## NiCo [Pnma]
r2SCAN results
CIELAB lightness L*: 87
CIELAB red-green coordinate a*: 0.00
CIELAB yellow-blue coordinate b*: 1
C*: 1

## PbRu$_{2}$Ce$_{6}$ [C2/m]
r2SCAN results
ΔE$_{f}$: -0.4 eV/atom

## AgCoLa$_{3}$ [C2/m]
r2SCAN results
Ag 4d orbital occupancy per atom: 9.7
Ag 4d-band center vs. E$_{F}$ (occupied states): -4.95 eV

## ordered Ta$_{0.25}$Nb$_{0.75}$Mn [P4/mmm]
r2SCAN results
Ta 5d orbital occupancy per atom: 4.0
Ta 5d-band center vs. E$_{F}$ (occupied states): -2.89 eV
Nb 4d orbital occupancy per atom: 4.3
Nb 4d-band center vs. E$_{F}$ (occupied states): -2.82 eV
Mn 3d orbital occupancy per atom: 5.9
Mn 3d-band center vs. E$_{F}$ (occupied states): -1.94 eV

## V$_{2}$FeO$_{6}$ [C2/m]
HSE06 results
calculated E$_{g}$^dir: 2.01 eV

## FeB-type HfB [Pnma]
r2SCAN results
G-modulus: 174 GPa
tensile modulus: 406 GPa
negative ratio of transverse to axial strain: 0.17
ρ$_{calc}$: 12.2 g/cc
inverse volume compressibility: 203 GPa
universal anisotropy index A^U: 0.13
expt.: density 12.19 g/cm³ (orthorhombic)

## Ga$_{4}$Sr$_{3}$ [Cmcm]
r2SCAN results
ρλ product along the least favorable axis: 70.0 ×10⁻¹⁶ Ω m²

## FeB$_{2}$ [P6$_{3}$/mmc]
r2SCAN results
maximum sphere-projected spin moment: 0.90 μ_B

## La$_{4}$SiAs$_{2}$ [I$\bar{4}$2d]
r2SCAN+rVV10 results
absorption cross section per unit volume of a small sphere in water from 400 to 700 nm: 14 μm²/μm³
absorption cross section per unit volume of a small sphere in water from 700 to 1350 nm: 6.8 μm²/μm³

## Ti6CN2 [P42/mnm]
r2SCAN results
ε$_{2}$^inter(3 eV): 14
ε$_{2}$^inter(5 eV): 7.9

## Nb2SiC [P63/mmc]
r2SCAN results
absorption cross section per unit volume of a small sphere in water from 400 to 700 nm: 12 μm²/μm³
absorption cross section per unit volume of a small sphere in water from 700 to 1350 nm: 4.1 μm²/μm³

## U$_{2}$O$_{5}$ [C2/c]
r2SCAN+U results
ΔE$_{f}$: -3.5 eV/atom

## Ag$_{2}$Pd$_{3}$Mg$_{2}$ [R$\bar{3}$m]
r2SCAN results
main component V$_{zz}$ of the EFG tensor at Mg: 1.41 ×10²¹ V/m²
electric field gradient asymmetry η at the magnesium nucleus: 0.00
magnitude of C$_{Q}$(Mg): 6.79 MHz
maximum magnesium nuclear quadrupole resonance (NQR) frequency: 2.04 MHz
main component V$_{zz}$ of the EFG tensor at Ag: -4.32 ×10²¹ V/m²
electric field gradient asymmetry η at the silver nucleus: 0.00

## C9H13FN6O3 [P-1]
r2SCAN+rVV10 results
N 2p orbital occupancy per atom: 3.8
occupied N 2p band center relative to the valence band maximum: -5.28 eV
F 2p orbital occupancy per atom: 5.2
occupied F 2p band center relative to the valence band maximum: -6.41 eV

## AgCaSb [P6$_{3}$mc]
r2SCAN+rVV10 results
main component V$_{zz}$ of the EFG tensor at Sb: -0.87 ×10²¹ V/m²
electric field gradient asymmetry η at the antimony nucleus: 0.00
magnitude of C$_{Q}$(Sb): 11.4 MHz
maximum antimony nuclear quadrupole resonance (NQR) frequency: 3.41 MHz

## C2H2N10Rb2 [P21/c]
r2SCAN+rVV10 results
energy offset between the first and second valence bands: 0.00 eV